[DD-r²SCANH with spin-orbit coupling] spinel CdRh2O4: calculated E_gap = 2.61 eV